Computed values

Ba2Pt5Cu5 [Pmmm] was studied in r2SCAN meta-GGA, where its real dielectric function ε1(633 nm) equals 0.90 and its imaginary part of the dielectric function at 633 nm equals 28.